Relaxed structures from a DFT study of Cu(P(CH3)3)(acac) adsorbed on Al-terminated θ-CuAl2(001) precovered with 5.5 C2H5 per nm²

They can include metastable forms and reference structures, such as a clean host or a free molecule. Learned potentials proposed many of the starting structures, and made any amorphous part.

A slab (Al80C28Cu31H66O2P), relaxed in rev-vdW-DF2 with the first 60 atoms held:
208
Lattice="13.5152 0 0 0 13.5152 0 0 0 30" pbc="T T F"
Al 2.275 0.068 6
Al 5.474 0.428 6
Al 13.447 2.275 6
Al 3.131 2.635 6
Al 7.681 2.771 6
Al 10.88 3.131 6
Al 5.338 4.978 6
Al 8.537 5.338 6
Al 13.087 5.474 6
Al 2.771 5.834 6
Al 10.744 7.681 6
Al 0.428 8.041 6
Al 4.978 8.177 6
Al 8.177 8.537 6
Al 2.635 10.384 6
Al 5.834 10.744 6
Al 10.384 10.88 6
Al 0.068 11.24 6
Al 8.041 13.087 6
Al 11.24 13.447 6
Cu 0 0 7.218
Cu 9.461 1.352 7.218
Cu 5.406 2.703 7.218
Cu 1.352 4.055 7.218
Cu 10.812 5.406 7.218
Cu 6.758 6.758 7.218
Cu 2.703 8.109 7.218
Cu 12.164 9.461 7.218
Cu 8.109 10.812 7.218
Cu 4.055 12.164 7.218
Al 3.987 0.924 8.435
Al 7.186 1.284 8.435
Al 11.736 1.419 8.435
Al 1.419 1.779 8.435
Al 9.393 3.627 8.435
Al 12.591 3.987 8.435
Al 3.627 4.122 8.435
Al 6.826 4.482 8.435
Al 1.284 6.33 8.435
Al 4.482 6.69 8.435
Al 9.033 6.826 8.435
Al 12.232 7.186 8.435
Al 6.69 9.033 8.435
Al 9.889 9.393 8.435
Al 0.924 9.529 8.435
Al 4.122 9.889 8.435
Al 12.096 11.736 8.435
Al 1.779 12.096 8.435
Al 6.33 12.232 8.435
Al 9.529 12.591 8.435
Cu 0 0 9.653
Cu 9.461 1.352 9.653
Cu 5.406 2.703 9.653
Cu 1.352 4.055 9.653
Cu 10.812 5.406 9.653
Cu 6.758 6.758 9.653
Cu 2.703 8.109 9.653
Cu 12.164 9.461 9.653
Cu 8.109 10.812 9.653
Cu 4.055 12.164 9.653
Al 2.808 5.797 10.735
Al 10.386 10.958 10.737
Al 5.538 0.386 10.807
Al 13.366 2.269 10.751
Al 10.816 3.135 10.829
Al 5.389 4.974 10.846
Al 8.506 5.289 10.842
Al 13.066 5.476 10.818
Al 10.746 7.668 10.85
Al 0.397 8.006 10.791
Al 2.641 10.385 10.788
Al 0.091 11.246 10.798
Al 2.264 0.034 10.851
Al 3.14 2.635 10.862
Al 7.693 2.772 10.9
Al 4.98 8.247 10.877
Al 8.131 8.563 10.86
Al 8.106 13.063 10.903
Al 11.254 13.502 10.861
Al 5.826 10.769 11.013
Cu 1.365 4.048 12.098
Cu 2.649 8.117 12.055
Cu 12.173 9.442 12.098
Cu 13.508 13.46 12.128
Cu 9.512 1.325 12.176
Cu 5.396 2.764 12.188
Cu 10.823 5.383 12.153
Cu 6.712 6.805 12.196
Cu 8.066 10.862 12.2
Cu 4.014 12.125 12.154
Al 4.227 6.493 12.945
Al 3.945 0.926 13.021
Al 7.137 1.146 12.996
Al 1.414 1.744 13
Al 12.605 3.756 12.982
Al 1.135 6.362 12.971
Al 9.092 6.865 13.007
Al 9.954 9.441 13.032
Al 0.904 9.735 12.97
Al 11.817 11.769 12.966
Al 9.956 3.403 13.444
Al 3.569 10.007 13.391
Al 11.752 1.101 13.548
Al 12.071 7.259 13.456
Al 6.177 12.179 13.516
Al 3.402 3.87 13.577
Al 6.133 4.731 13.553
Al 7.326 8.903 13.584
Al 1.834 12.395 13.554
Al 9.219 12.695 13.588
H 4.718 8.435 14.97
C 3.994 9.238 15.197
H 2.226 7.945 15.338
H 8.388 3.118 15.45
C 9.468 3.322 15.378
C 12.125 0.905 15.53
H 5.202 0.98 15.54
C 2.978 3.597 15.538
C 6.39 4.753 15.545
C 12.068 7.321 15.474
H 4.583 12.066 15.516
C 5.649 12.34 15.475
H 12.772 0.018 15.632
H 0.23 2.379 15.649
H 1.021 4.583 15.591
C 7.382 9.067 15.592
C 1.772 12.257 15.566
C 9.119 12.569 15.604
H 9.96 2.399 15.729
H 2.575 2.581 15.671
H 0.021 8.939 15.67
H 7.458 4.894 15.752
H 9.472 5.461 15.847
H 12.73 6.492 15.788
H 11.86 9.468 15.843
H 4.532 9.963 15.825
H 7.702 10.102 15.796
H 9.935 10.558 15.828
H 2.433 11.401 15.788
H 0.75 11.888 15.783
H 6.131 3.747 15.921
H 5.865 6.84 15.927
H 11.066 7.072 15.853
H 8.097 12.281 15.884
H 9.265 0.069 16.016
H 6.865 0.584 16.002
H 2.364 5.658 16.009
H 8.153 7.047 15.954
C 2.82 8.632 15.967
H 6.377 8.976 16.022
H 11.155 11.83 15.994
C 5.822 0.229 16.066
H 11.198 0.663 16.07
H 12.171 3.018 16.117
H 3.925 3.612 16.103
C 1.994 4.623 16.11
H 4.512 5.726 16.149
H 9.385 8.315 16.062
C 12.552 8.643 16.07
H 6.177 11.604 16.103
C 12.804 2.119 16.164
C 9.879 4.516 16.236
C 10.106 11.577 16.22
H 3.152 0.27 16.305
H 1.454 0.761 16.343
H 10.972 4.646 16.256
C 5.596 5.835 16.283
C 8.33 8.085 16.278
H 2.132 9.403 16.345
C 2.129 13.423 16.486
H 3.17 8.05 16.838
H 5.534 0.247 17.131
H 13.059 1.951 17.226
H 1.793 4.455 17.183
H 12.656 8.593 17.169
H 9.54 4.426 17.283
H 10.002 11.517 17.318
H 5.799 5.815 17.37
H 8.202 8.107 17.372
H 7.486 2.592 17.602
H 2.071 13.136 17.551
H 10.234 1.649 17.898
H 4.018 10.855 17.992
C 7.44 2.73 18.691
H 4.353 9.269 18.766
H 7.812 3.736 18.942
C 4.446 10.357 18.875
C 10.137 1.825 18.978
H 6.389 2.641 19.002
H 9.95 8.917 19.001
O 6.063 12.071 19.002
C 5.877 10.808 19.061
H 10.391 2.874 19.196
H 6.554 8.798 19.329
C 6.874 9.84 19.302
Cu 7.796 12.927 19.289
H 10.844 1.161 19.495
P 8.428 1.418 19.512
C 8.241 10.099 19.526
O 8.788 11.255 19.527
H 3.852 10.68 19.745
H 8.67 7.976 19.829
C 9.182 8.946 19.791
H 9.708 9.119 20.742
C 8.435 1.985 21.26
H 8.774 3.03 21.335
H 7.422 1.901 21.676
H 9.104 1.343 21.849

A slab (Al80C28Cu31H66O2P), relaxed in rev-vdW-DF2 with the first 60 atoms held:
208
Lattice="13.5152 0 0 0 13.5152 0 0 0 30" pbc="T T F"
Al 2.275 0.068 6
Al 5.474 0.428 6
Al 13.447 2.275 6
Al 3.131 2.635 6
Al 7.681 2.771 6
Al 10.88 3.131 6
Al 5.338 4.978 6
Al 8.537 5.338 6
Al 13.087 5.474 6
Al 2.771 5.834 6
Al 10.744 7.681 6
Al 0.428 8.041 6
Al 4.978 8.177 6
Al 8.177 8.537 6
Al 2.635 10.384 6
Al 5.834 10.744 6
Al 10.384 10.88 6
Al 0.068 11.24 6
Al 8.041 13.087 6
Al 11.24 13.447 6
Cu 0 0 7.218
Cu 9.461 1.352 7.218
Cu 5.406 2.703 7.218
Cu 1.352 4.055 7.218
Cu 10.812 5.406 7.218
Cu 6.758 6.758 7.218
Cu 2.703 8.109 7.218
Cu 12.164 9.461 7.218
Cu 8.109 10.812 7.218
Cu 4.055 12.164 7.218
Al 3.987 0.924 8.435
Al 7.186 1.284 8.435
Al 11.736 1.419 8.435
Al 1.419 1.779 8.435
Al 9.393 3.627 8.435
Al 12.591 3.987 8.435
Al 3.627 4.122 8.435
Al 6.826 4.482 8.435
Al 1.284 6.33 8.435
Al 4.482 6.69 8.435
Al 9.033 6.826 8.435
Al 12.232 7.186 8.435
Al 6.69 9.033 8.435
Al 9.889 9.393 8.435
Al 0.924 9.529 8.435
Al 4.122 9.889 8.435
Al 12.096 11.736 8.435
Al 1.779 12.096 8.435
Al 6.33 12.232 8.435
Al 9.529 12.591 8.435
Cu 0 0 9.653
Cu 9.461 1.352 9.653
Cu 5.406 2.703 9.653
Cu 1.352 4.055 9.653
Cu 10.812 5.406 9.653
Cu 6.758 6.758 9.653
Cu 2.703 8.109 9.653
Cu 12.164 9.461 9.653
Cu 8.109 10.812 9.653
Cu 4.055 12.164 9.653
Al 2.807 5.798 10.736
Al 10.386 10.96 10.735
Al 2.262 0.035 10.848
Al 5.54 0.385 10.81
Al 13.362 2.272 10.752
Al 10.81 3.138 10.839
Al 5.389 4.975 10.843
Al 8.506 5.292 10.842
Al 13.066 5.476 10.818
Al 0.399 8.004 10.788
Al 2.642 10.384 10.789
Al 0.093 11.246 10.806
Al 3.138 2.635 10.86
Al 7.691 2.775 10.893
Al 10.745 7.667 10.851
Al 4.982 8.248 10.873
Al 8.129 8.563 10.864
Al 8.108 13.062 10.907
Al 11.251 13.506 10.861
Al 5.827 10.77 11.008
Cu 1.368 4.049 12.099
Cu 2.656 8.115 12.057
Cu 12.176 9.444 12.096
Cu 13.504 13.464 12.125
Cu 9.511 1.338 12.177
Cu 5.394 2.761 12.183
Cu 10.824 5.382 12.156
Cu 6.716 6.809 12.196
Cu 8.065 10.853 12.207
Cu 4.014 12.123 12.152
Al 4.234 6.491 12.944
Al 3.935 0.926 13.013
Al 7.141 1.157 12.994
Al 1.41 1.745 13
Al 12.609 3.766 12.986
Al 1.139 6.362 12.973
Al 9.099 6.857 13.014
Al 9.964 9.441 13.031
Al 0.903 9.712 12.975
Al 11.812 11.775 12.963
Al 3.558 10.007 13.396
Al 11.752 1.113 13.54
Al 9.966 3.406 13.476
Al 6.143 4.724 13.539
Al 12.079 7.259 13.454
Al 6.187 12.187 13.499
Al 1.825 12.373 13.53
Al 3.408 3.868 13.574
Al 7.368 8.875 13.615
Al 9.218 12.71 13.58
H 4.736 8.469 14.985
C 4.006 9.267 15.21
H 5.165 1.007 15.419
C 9.465 3.326 15.409
H 2.267 7.944 15.399
C 5.616 12.368 15.449
C 12.111 0.926 15.523
H 8.385 3.118 15.48
C 3.02 3.61 15.544
C 6.432 4.789 15.521
C 12.068 7.324 15.472
H 4.553 12.079 15.463
C 1.716 12.27 15.543
H 12.748 0.034 15.636
H 0.196 2.428 15.622
H 1.057 4.584 15.627
C 7.402 9.117 15.619
C 9.1 12.576 15.59
H 2.629 2.592 15.697
H 7.501 4.96 15.694
H 0.046 8.918 15.668
H 9.947 10.565 15.713
H 0.684 11.911 15.729
H 9.951 2.406 15.773
H 12.716 6.486 15.789
H 11.061 7.091 15.848
H 11.893 9.475 15.838
H 4.544 10.008 15.818
H 7.662 10.179 15.758
H 2.364 11.419 15.816
H 6.211 3.788 15.932
H 9.45 5.466 15.9
H 5.885 6.873 15.861
H 8.071 12.302 15.862
H 9.259 0.064 16.023
C 5.752 0.273 16.008
H 6.796 0.631 16.004
H 2.401 5.67 16.01
C 2.85 8.659 16.006
H 6.387 9.002 16.02
H 11.12 11.844 16.049
H 11.174 0.701 16.052
H 1.452 0.838 16.144
H 12.139 3.026 16.144
H 3.979 3.64 16.088
C 2.039 4.635 16.126
H 4.551 5.749 16.142
H 9.416 8.379 16.065
C 12.571 8.639 16.067
H 6.143 11.654 16.105
C 12.789 2.14 16.157
C 10.066 11.555 16.191
C 9.861 4.518 16.281
H 10.952 4.655 16.315
C 5.636 5.875 16.251
H 8.143 7.17 16.303
H 3.099 0.238 16.356
C 8.379 8.241 16.404
H 2.149 9.425 16.368
C 2.039 13.471 16.427
H 3.219 8.106 16.889
H 5.393 0.341 17.049
H 13.08 1.956 17.207
H 1.861 4.473 17.204
H 12.672 8.589 17.166
H 9.511 4.408 17.323
H 5.861 5.886 17.334
H 9.892 11.412 17.272
H 8.359 8.48 17.482
H 1.824 13.271 17.492
H 3.992 11.317 17.721
H 5.85 9.036 18.031
H 5.59 2.909 18.164
H 11.16 13.283 18.302
H 7.107 3.768 18.588
H 9.014 2.468 18.75
H 11.091 1.493 18.788
C 3.826 11.251 18.806
C 8.471 1.54 18.926
C 6.406 2.982 18.899
C 10.747 0.48 19.031
C 7.068 1.629 19.044
H 3.036 10.512 19.008
C 9.24 0.37 19.061
C 5.637 9.065 19.108
H 3.507 12.242 19.158
O 8.785 12.698 19.228
O 6.282 0.652 19.279
H 4.738 8.463 19.314
Cu 6.921 12.266 19.373
H 6.497 8.632 19.638
P 5.399 10.806 19.636
H 5.949 3.267 19.86
H 11.143 0.195 20.018
C 4.867 10.604 21.382
H 4.018 9.907 21.455
H 4.57 11.581 21.787
H 5.703 10.221 21.982

A slab (Al80C28Cu31H66O2P), relaxed in rev-vdW-DF2 with the first 60 atoms held:
208
Lattice="13.5152 0 0 0 13.5152 0 0 0 30" pbc="T T F"
Al 2.275 0.068 6
Al 5.474 0.428 6
Al 13.447 2.275 6
Al 3.131 2.635 6
Al 7.681 2.771 6
Al 10.88 3.131 6
Al 5.338 4.978 6
Al 8.537 5.338 6
Al 13.087 5.474 6
Al 2.771 5.834 6
Al 10.744 7.681 6
Al 0.428 8.041 6
Al 4.978 8.177 6
Al 8.177 8.537 6
Al 2.635 10.384 6
Al 5.834 10.744 6
Al 10.384 10.88 6
Al 0.068 11.24 6
Al 8.041 13.087 6
Al 11.24 13.447 6
Cu 0 0 7.218
Cu 9.461 1.352 7.218
Cu 5.406 2.703 7.218
Cu 1.352 4.055 7.218
Cu 10.812 5.406 7.218
Cu 6.758 6.758 7.218
Cu 2.703 8.109 7.218
Cu 12.164 9.461 7.218
Cu 8.109 10.812 7.218
Cu 4.055 12.164 7.218
Al 3.987 0.924 8.435
Al 7.186 1.284 8.435
Al 11.736 1.419 8.435
Al 1.419 1.779 8.435
Al 9.393 3.627 8.435
Al 12.591 3.987 8.435
Al 3.627 4.122 8.435
Al 6.826 4.482 8.435
Al 1.284 6.33 8.435
Al 4.482 6.69 8.435
Al 9.033 6.826 8.435
Al 12.232 7.186 8.435
Al 6.69 9.033 8.435
Al 9.889 9.393 8.435
Al 0.924 9.529 8.435
Al 4.122 9.889 8.435
Al 12.096 11.736 8.435
Al 1.779 12.096 8.435
Al 6.33 12.232 8.435
Al 9.529 12.591 8.435
Cu 0 0 9.653
Cu 9.461 1.352 9.653
Cu 5.406 2.703 9.653
Cu 1.352 4.055 9.653
Cu 10.812 5.406 9.653
Cu 6.758 6.758 9.653
Cu 2.703 8.109 9.653
Cu 12.164 9.461 9.653
Cu 8.109 10.812 9.653
Cu 4.055 12.164 9.653
Al 2.321 0.087 10.721
Al 13.119 5.599 10.734
Al 13.385 2.265 10.789
Al 3.182 2.63 10.764
Al 8.536 5.333 10.805
Al 4.979 8.175 10.764
Al 8.268 8.502 10.754
Al 2.523 10.389 10.767
Al 5.853 10.765 10.802
Al 11.225 13.424 10.77
Al 7.698 2.74 10.853
Al 10.848 3.155 10.87
Al 2.833 5.818 10.888
Al 10.79 7.67 10.936
Al 10.395 10.812 10.886
Al 13.479 11.226 10.906
Al 8.004 13.134 10.889
Al 5.482 0.432 10.962
Al 5.316 4.932 10.952
Al 0.437 8.135 10.971
Cu 1.409 4.016 12.063
Cu 10.794 5.389 12.145
Cu 6.676 6.715 12.062
Cu 2.681 8.075 12.107
Cu 8.077 10.84 12.111
Cu 4.098 12.173 12.139
Cu 13.467 13.501 12.094
Cu 9.541 1.418 12.161
Cu 5.468 2.648 12.223
Cu 12.161 9.417 12.292
Al 1.644 1.632 12.802
Al 12.671 3.942 12.875
Al 4.159 9.834 12.909
Al 1.744 12.031 12.904
Al 9.729 12.466 12.938
Al 1.11 6.29 12.983
Al 6.743 8.96 12.975
Al 7.142 4.477 13.106
Al 8.866 6.74 13.238
Al 11.579 0.743 13.448
Al 7.403 1.653 13.416
Al 3.497 3.621 13.356
Al 4.583 7.135 13.405
Al 9.786 9.44 13.36
Al 4.106 0.758 13.513
Al 0.971 9.489 13.488
Al 11.658 7.264 13.571
Al 6.121 11.584 13.55
Al 12.365 11.607 13.58
Al 9.992 3.546 13.773
O 11.861 3.225 14.315
H 0.739 1.92 14.797
C 0.998 6.307 14.981
H 2.788 10.086 14.975
H 7.885 13.251 15.007
C 12.058 1.932 15.056
H 2.09 6.446 15.081
C 7.913 0.825 15.176
H 8.989 1.066 15.174
H 2.502 8.382 15.155
C 3.635 3.87 15.343
H 0.992 4.168 15.294
Cu 8.159 5.327 15.273
H 5.379 5.811 15.349
C 2.002 9.352 15.265
C 9.775 9.997 15.293
H 9.61 11.088 15.319
H 1.813 13.107 15.273
C 5.007 6.846 15.36
H 0.56 7.222 15.392
H 5.934 7.449 15.417
C 3.792 0.468 15.504
H 5.315 2.48 15.517
H 3.105 11.911 15.462
C 13.482 1.775 15.573
O 9.539 3.542 15.565
H 3.392 4.894 15.645
C 11.342 6.977 15.553
H 10.259 7.169 15.601
C 6.312 11.558 15.559
C 12.709 11.581 15.578
H 2.8 3.255 15.719
H 11.424 5.889 15.705
H 7.758 9.228 15.702
H 10.783 9.838 15.698
H 7.39 11.407 15.729
H 0.183 12.052 15.679
H 13.02 4.941 15.825
C 0.591 5.072 15.764
H 12.881 10.524 15.826
C 2.765 12.9 15.794
H 3.41 1.421 15.892
H 5.751 4.134 15.871
H 5.62 9.51 15.927
H 0.086 0.754 15.961
C 4.936 3.399 15.981
H 6.088 12.554 15.952
H 4.711 0.257 16.062
H 10.999 12.883 16.144
C 8.751 9.311 16.177
C 11.215 1.984 16.264
H 12.62 8.625 16.263
C 5.513 10.521 16.347
H 0.182 2.484 16.39
H 9.06 8.283 16.412
H 4.439 10.748 16.352
C 7.348 1.171 16.547
C 10.172 2.797 16.519
H 3.121 6.727 16.521
C 4.151 7.098 16.601
C 11.735 12.198 16.597
H 6.294 0.9 16.669
H 7.418 2.252 16.724
C 12.064 7.761 16.654
C 1.67 9.583 16.737
H 0.981 5.099 16.8
H 4.079 8.17 16.827
H 1.157 10.536 16.919
H 2.521 12.818 16.87
H 11.579 1.4 17.11
H 4.818 3.193 17.059
H 1.037 8.78 17.141
H 8.602 9.847 17.133
H 11.157 11.425 17.122
H 12.787 7.133 17.197
H 7.908 0.655 17.346
H 2.591 9.593 17.347
H 11.364 8.166 17.404
H 5.839 10.481 17.402
H 12.274 12.771 17.371
P 7.824 6 17.509
H 4.576 6.609 17.494
H 6.358 8 17.473
C 9.687 2.878 17.944
H 10.183 5.423 17.944
H 8.707 3.346 18.018
H 6.896 3.775 18.174
C 7.072 7.558 18.17
H 5.731 5.093 18.313
H 9.613 1.869 18.373
C 9.434 6.07 18.41
H 9.802 7.102 18.351
H 7.858 8.291 18.372
C 6.781 4.819 18.48
H 10.389 3.445 18.573
H 6.553 7.328 19.112
H 9.309 5.798 19.469
H 7.01 4.92 19.551

A slab (Al80C28Cu31H66O2P), relaxed in rev-vdW-DF2 with the first 60 atoms held:
208
Lattice="13.5152 0 0 0 13.5152 0 0 0 30" pbc="T T F"
Al 2.275 0.068 6
Al 5.474 0.428 6
Al 13.447 2.275 6
Al 3.131 2.635 6
Al 7.681 2.771 6
Al 10.88 3.131 6
Al 5.338 4.978 6
Al 8.537 5.338 6
Al 13.087 5.474 6
Al 2.771 5.834 6
Al 10.744 7.681 6
Al 0.428 8.041 6
Al 4.978 8.177 6
Al 8.177 8.537 6
Al 2.635 10.384 6
Al 5.834 10.744 6
Al 10.384 10.88 6
Al 0.068 11.24 6
Al 8.041 13.087 6
Al 11.24 13.447 6
Cu 0 0 7.218
Cu 9.461 1.352 7.218
Cu 5.406 2.703 7.218
Cu 1.352 4.055 7.218
Cu 10.812 5.406 7.218
Cu 6.758 6.758 7.218
Cu 2.703 8.109 7.218
Cu 12.164 9.461 7.218
Cu 8.109 10.812 7.218
Cu 4.055 12.164 7.218
Al 3.987 0.924 8.435
Al 7.186 1.284 8.435
Al 11.736 1.419 8.435
Al 1.419 1.779 8.435
Al 9.393 3.627 8.435
Al 12.591 3.987 8.435
Al 3.627 4.122 8.435
Al 6.826 4.482 8.435
Al 1.284 6.33 8.435
Al 4.482 6.69 8.435
Al 9.033 6.826 8.435
Al 12.232 7.186 8.435
Al 6.69 9.033 8.435
Al 9.889 9.393 8.435
Al 0.924 9.529 8.435
Al 4.122 9.889 8.435
Al 12.096 11.736 8.435
Al 1.779 12.096 8.435
Al 6.33 12.232 8.435
Al 9.529 12.591 8.435
Cu 0 0 9.653
Cu 9.461 1.352 9.653
Cu 5.406 2.703 9.653
Cu 1.352 4.055 9.653
Cu 10.812 5.406 9.653
Cu 6.758 6.758 9.653
Cu 2.703 8.109 9.653
Cu 12.164 9.461 9.653
Cu 8.109 10.812 9.653
Cu 4.055 12.164 9.653
Al 2.314 0.097 10.733
Al 13.385 2.296 10.743
Al 10.665 7.739 10.686
Al 0.41 7.945 10.711
Al 5.842 10.709 10.738
Al 8.549 5.284 10.8
Al 2.87 5.797 10.758
Al 5.007 8.143 10.786
Al 8.118 8.601 10.833
Al 11.181 13.342 10.812
Al 5.458 0.47 10.855
Al 3.148 2.679 10.862
Al 7.649 2.685 10.938
Al 10.818 3.138 10.868
Al 5.333 4.996 10.854
Al 13.049 5.361 10.885
Al 2.618 10.376 10.906
Al 0.117 11.214 10.857
Al 8.043 13.087 10.851
Al 10.345 10.831 10.974
Cu 6.816 6.801 12.106
Cu 2.841 8.098 12.114
Cu 12.142 9.479 12.085
Cu 4 12.149 12.097
Cu 13.487 13.469 12.05
Cu 9.42 1.322 12.235
Cu 1.307 3.977 12.158
Cu 10.832 5.354 12.164
Cu 8.136 10.804 12.203
Cu 5.3 2.747 12.255
Al 9.182 7.094 12.83
Al 1.551 1.531 12.883
Al 11.836 1.573 12.874
Al 7.018 4.48 12.883
Al 1.394 6.301 12.905
Al 6.306 12.373 12.917
Al 12.194 7.221 12.98
Al 4.499 9.885 12.971
Al 12.047 11.761 13.048
Al 0.792 9.008 13.199
Al 1.778 12.177 13.253
Al 9.598 3.572 13.424
Al 4.833 7.278 13.446
Al 4.175 0.682 13.529
Al 7.069 1.462 13.498
Al 12.801 4.415 13.588
Al 7.092 9.009 13.597
Al 10.056 9.496 13.61
Al 8.919 12.774 13.606
Al 3.237 3.316 13.674
O 12.079 2.817 14.255
H 4.539 5.149 14.562
C 7.972 4.451 14.749
Cu 0.354 7.213 14.939
H 6.889 4.378 14.997
H 7.988 6.6 14.99
H 1.461 10.306 14.998
C 12.078 12.011 15.031
H 12.314 0.657 15.056
C 10.808 3.079 15.051
C 4.446 6.145 15.053
H 3.019 11.088 15.065
C 1.934 11.306 15.121
O 12.95 5.248 15.239
H 9.592 5.854 15.185
H 3.359 6.266 15.212
H 0.301 13.321 15.209
H 10.212 0.967 15.277
H 8.327 3.561 15.287
H 11.792 9.009 15.348
C 8.518 5.724 15.378
H 12.606 11.109 15.392
H 11.064 11.944 15.439
H 2.967 0.123 15.524
C 4.05 0.316 15.511
C 7.035 1.586 15.517
H 0.699 2.557 15.455
H 2.207 4.646 15.533
H 10.368 7.995 15.526
C 10.697 9.053 15.528
H 9.007 11.119 15.466
H 5.087 11.896 15.487
H 7.561 12.079 15.5
C 8.661 12.164 15.541
C 12.762 13.281 15.502
C 2.62 3.625 15.59
C 7.141 8.751 15.611
H 6.686 0.56 15.68
H 6.712 7.746 15.706
H 8.083 1.548 15.822
C 10.469 1.853 15.876
H 5.447 3.068 15.932
C 11.004 4.148 16.049
H 8.179 8.655 15.96
H 4.168 1.255 16.066
H 3.591 8.187 16.061
C 1.537 2.705 16.155
C 11.943 5.097 16.157
H 5.327 9.837 16.169
C 4.778 12.681 16.199
H 3.477 3.669 16.281
H 6.228 5.823 16.292
H 1.931 1.711 16.41
C 6.257 2.527 16.446
C 5.166 6.064 16.401
H 9.605 2.096 16.508
H 8.393 5.731 16.477
C 6.349 9.666 16.543
C 1.584 11.793 16.536
H 11.29 1.61 16.567
H 2.761 9.635 16.626
H 12.708 13.422 16.597
H 6.818 10.65 16.665
H 1.762 12.864 16.693
H 5.688 13.008 16.723
H 10.248 4.142 16.837
H 0.531 11.605 16.779
H 6.905 3.285 16.913
H 11.995 7.119 16.86
C 2.96 8.589 16.86
C 10.44 9.631 16.919
C 9.046 12.713 16.916
H 4.736 5.271 17.037
H 5.114 7.002 16.969
P 1.383 7.674 16.951
H 4.155 12.186 16.963
H 10.13 12.863 17.036
H 8.554 0.154 17.134
H 1.092 3.126 17.076
H 9.37 9.757 17.138
H 10.917 10.611 17.057
H 5.79 1.972 17.278
C 11.89 6.099 17.265
H 2.181 11.271 17.302
H 2.713 5.713 17.477
H 6.255 9.224 17.553
H 0.054 9.6 17.647
H 10.842 8.965 17.705
H 8.735 12.007 17.706
H 10.925 6.04 17.787
H 3.49 8.528 17.822
H 12.681 5.943 18.012
C 1.886 6.232 17.975
H 1.069 5.512 18.097
C 0.451 8.71 18.153
H 13.127 8.151 18.582
H 2.223 6.58 18.964
H 1.124 9.029 18.964
